Simulation summary

Crystal	Symmetry	Theory	Remark	Result
RhPt	Pm-3m	MS-PBEl	-	density of electronic states g(E) within roughly 0.2 eV on either side of the Fermi level 1.415 states/eV per atom; mean carrier speed at the Fermi energy 3.928 10⁵ m/s
barium vanadium oxide BaVO2	#166	DFT (LDA)	not the ground state; doubtful	enthalpy of formation -2.23 eV atom⁻¹